* rhombohedral Cu2Sc3GaO8 [R-3m]: WC largest spin moment on one atom 0.545 μB
* cubic perovskite cesium tin bromide: DFT-PBEsol (remark: doubtful: the gap is so narrow that the bands may be inverted) hole mass (harmonic mean over directions) 0.028 m_e
* orthorhombic GaAlNP [Pmm2], -1% (001) biaxial strain: DFT (LDA) (remark: doubtful) density of states within about 0.2 eV of the Fermi level 0.060 states/eV per atom
* In2AlGaO6 [R3], at 9 GPa: DFT-PBEsol volume 10.2 Å³/atom